We ran r2SCAN+rVV10 on an O atom (in Cl3H2HfO3Zr; bonded to H and Hf; accepting an H bond from O) of the adsorbed product of the step Hf-O-H* + ZrCl4 → Hf-O-ZrCl3* + HCl (earlier: HfCl4 binds at O-H and loses Cl as HCl, then H2O replaces the grafted group's Cl with OH, releasing HCl (three times)) on α-cristobalite SiO2(101) with 4.9 single silanols per nm² (coverage 0.61 per nm²) (remark: the product may have lower forms) and found that its bond length O-H is 0.96 Å, its bond length O-Hf is 1.96 Å, its hydrogen-bond length from H to its acceptor (accepted from O) is 1.88 Å and its height above the adsorbate-free surface's top heavy atom is 1.6 Å.
When an O atom (in AlClHO; bonded to H and Al, and to Zn of the surface) of the adsorbed product of the step O-AlCl2* + H2O → O-AlCl(OH)* + HCl (earlier: AlCl3 monomer binds at O-H and loses Cl as HCl) on amorphous InGaZnO4 bearing 6.9 OH groups per square nanometer (areal coverage of 0.86 per square nanometer) is calculated with r2SCAN+rVV10 (remark: one small patch, and a learned potential made the glass; the surface is metastable, as it has a lower form; the product may have lower forms), the bond length O-H is 0.96 Å, the bond length O-Al is 1.79 Å, the bond length O-Zn (to the surface) is 2.16 Å and the height above the adsorbate-free surface's top heavy atom is -0.4 Å.
When a surface O atom (bonded to H and 2 Al, and to Zr of the adsorbate; donating an H bond to O; 0.1 Å above the adsorbate-free surface's top heavy atom) beside intact adsorbed Zr(NMe2)4 on hydroxylated α-Al2O3(0001) surface with 15.3 bridging OH groups per nm² (areal coverage of 0.73 per square nanometer) is calculated with r2SCAN+rVV10, the bond length O-H is 0.98 Å, the shortest bond length O-Al is 1.87 Å, the longest bond length O-Al is 2.08 Å, the bond length O-Zr (to the adsorbate) is 2.49 Å and the hydrogen-bond length from H to its acceptor (donated to O) is 1.82 Å.
We ran r2SCAN+rVV10 on a surface O atom (bonded to 2 H and Zn; donating 2 H bonds to O; level with the surface's top heavy atom; one of 4 alike) of hydroxylated wurtzite ZnO(10-10), with 3.0 terminal OH, 3.0 bridging OH and 3.0 H2O per nm² and found that its bond length O-H is 1.00 Å, its bond length O-Zn is 2.02 Å and its shortest hydrogen-bond length from H to its acceptor (donated to O) is 1.68 Å.
When an O atom (in H2HfO2; bonded to H and Hf, and to Hf of the surface) of the adsorbed product of the step O-H* + O-Hf(OH)3* → (O)2Hf(OH)2* + H2O (earlier: HfCl4 binds at O-H and loses Cl as HCl, then H2O replaces the grafted group's Cl with OH, releasing HCl (three times)) on hydroxylated monoclinic HfO2(-111), with 2.3 terminal OH and 2.3 bridging OH per nm² (coverage 0.76 per nm²) is calculated with r2SCAN+rVV10 (remark: the product may have lower forms), the bond length O-H is 0.97 Å, the bond length O-Hf is 2.04 Å, the bond length O-Hf (to the surface) is 2.30 Å and the height above the adsorbate-free surface's top heavy atom is 0.6 Å.
When a surface O atom (bonded to H and 2 Zr; 0.1 Å above the adsorbate-free surface's top heavy atom) beside reacted acetylacetone (enol) (split into C5H7O2 (on Zr) and H (on O)) on clean monoclinic ZrO2(-111) slab (areal coverage of 0.75 per square nanometer) is calculated with r2SCAN+rVV10 (remark: other products may be lower), the bond length O-H is 0.97 Å, the shortest bond length O-Zr is 2.18 Å and the longest bond length O-Zr is 2.22 Å.
We ran r2SCAN+rVV10 on an O atom (bonded to H and C, and to W of the surface; donating an H bond to O) of intact adsorbed hexafluoroacetylacetone (enol) on bare (110)-oriented tungsten surface (areal coverage of 0.88 per square nanometer) and found that its bond length O-H is 1.01 Å, its bond length O-C is 1.45 Å, its bond length O-W (to the surface) is 2.20 Å, its hydrogen-bond length from H to its acceptor (donated to O) is 1.59 Å and its height above the adsorbate-free surface's top heavy atom is 2.2 Å.
When an O atom (in OH; bonded to H, and to Ir of the surface) of reacted acetic acid (split into C2H3O (on Ir and O) and OH (on Ir)) on (111) surface of iridium with 25% of its fcc hollows occupied by oxygen in a 2×2 superstructure (areal coverage of 0.98 per square nanometer) is calculated with r2SCAN+rVV10 (remark: other products may be lower), the bond length O-H is 0.97 Å, the bond length O-Ir (to the surface) is 1.98 Å and the height above the adsorbate-free surface's top heavy atom is 0.8 Å.
We ran r2SCAN+rVV10 on an O atom (in OH; bonded to H, and to 3 Co of the surface; one of 2 alike) of reacted H2O2 (split into 2 × OH (on Co)) on bare (0001)-oriented cobalt surface (areal coverage of 1.19 per square nanometer) (remark: other products may be lower) and found that its bond length O-H is 0.96 Å, its shortest bond length O-Co (to the surface) is 1.95 Å, its longest bond length O-Co (to the surface) is 2.03 Å and its height above the adsorbate-free surface's top heavy atom is 1.4 Å.